Calculated properties

[r²SCAN+rVV10] Si0.5Ge0.5(100)-(2×1) with one H per dimer atom, after adsorption of 2.4 HCl per nm², 1.23 nm² slab cell (remark: a rebuilt layer, which a real surface needn't reach; one random arrangement of the alloy; this method missed its lab check on level shifts): highest occupied energy level of the slab with respect to vacuum = -5.40 eV, vacuum-aligned CBM energy of the slab = -3.79 eV
[r²SCAN+rVV10] amorphous HfO2 with 6.7 OH per nm², inhibitor layer of butyltrihydroxysilane (bound by Si(nBu)(OH)3 + OH* → SiC4H11O3* + H2O), 1.19 nm² cell, 0.8 molecules per nm² (remark: one patch of a glass that a learned potential made; sensitive to the site; some protons have moved): vacuum-aligned highest occupied level of the slab = -6.30 eV, slab CBM position on the absolute (vacuum) energy scale = -1.92 eV
[r²SCAN+rVV10] initially bare Si(111), with adatoms and rest atoms (2×2), after adsorbing 2.6 H per nm², 1.53 nm² cell (remark: a rebuilt layer, which a real surface needn't reach; this method missed its lab check on level shifts): highest occupied energy level of the slab with respect to vacuum = -4.58 eV, vacuum-aligned CBM energy of the slab = -3.97 eV
[r²SCAN+rVV10] α-cristobalite SiO2(101) with 4.9 NH2 per nm², 1.63 nm² cell (remark: the slab has a lower form; the surface is metastable, as it has a lower form): vacuum-aligned highest occupied level of the slab = -5.94 eV, slab CBM position on the absolute (vacuum) energy scale = -0.50 eV
[HSE06//r²SCAN+rVV10] single-layer MoS2 with 2.9 adsorbed F atoms per nm², 1.40 nm² slab cell (remark: a rebuilt layer, which a real surface needn't reach): highest occupied energy level of the slab with respect to vacuum = -6.16 eV, vacuum-aligned CBM energy of the slab = -5.39 eV
[r²SCAN+rVV10] non-crystalline Si3N4 with surface concentrations [NH2] = 4.3 nm⁻² and [NH] = 4.3 nm⁻², etch step (*N)2(*NH)SiF + HF(g) + H2O(g) → (*N)(*NH)SiF2 + *NH + H2O(g) (HF breaking the Si-N back bond (to *N), with H2O as the proton's relay), fourfold-coordinated Si, initially 1.61 Å from F and 1.70/1.78/1.82 Å from its N neighbors, 1.78 Å bond dissociates, 1.16 nm² simulation cell (remark: its edge-sharing tetrahedra may be unusually reactive; one patch of a glass that a learned potential made; one site of one small amorphous model; the surface is metastable, as it has a lower form): slab HOMO energy vs. vacuum after reaction, with any gas-phase product removed = -4.74 eV, bottom of the slab's unoccupied states relative to vacuum at the end of the step, with any evolved gas removed = -0.79 eV, change in perpendicular dipole moment per cell from the starting surface to the end of the step (positive towards the vacuum, any evolved gas removed) = 0.03 e Å
[r²SCAN+rVV10] otherwise H-covered 4H-SiC(000-1), reaction H(g) + NH2* → NH* + H2(g) (abstraction by a radical) at a surface C atom, a neighbouring C bears H, 0.98 nm² cell (remark: its k-points omit Γ, so the gap may be too wide): pre-reaction HOMO level of the slab relative to E_vac = -4.28 eV, position of the initial slab's lowest empty electronic state relative to E_vac = -1.08 eV, slab HOMO energy vs. vacuum after reaction (any gas-phase product removed) = -4.59 eV, lowest unoccupied orbital energy of the slab on the vacuum scale after the step, once any gaseous product has left = -2.78 eV
[r²SCAN+rVV10] Ge(111) with a monolayer of H (one on each outermost Ge atom), etch step (*Ge)SiHF2 + HF(g) → *GeH + SiHF3(g) (HF breaking the last Si-Ge back bond), A_cell = 1.25 nm² (remark: its k-points omit Γ, so the gap may be too wide): E_HOMO (slab, before reaction, vs. vacuum) = -4.89 eV, lowest unoccupied orbital energy of the initial slab on the absolute vacuum scale = -3.41 eV, slab HOMO energy vs. vacuum after reaction, with any gas-phase product removed = -4.69 eV